First-principles data

compound & case & functional & smallest Ag-Ag separation within the cluster [Å] & minimum distance to surface H atoms [Å] & net Bader charge of the cluster [e] & Σm_Hirshfeld over the cluster atoms (spin only) [μ_B] & cluster–support adhesion energy, E$_{adh}$ (gas-phase cluster fixed in the adsorbed geometry as reference, positive for binding) [eV] \\
\hline
5-atom Ag nanocluster on the Si(100)-(2×1) surface whose dimer atoms are each terminated by one H & minimum-energy piled-up or vertical arrangement & r2SCAN+rVV10 & 2.62 & 1.98 & 0.10 & 0.2 & 3.02 \\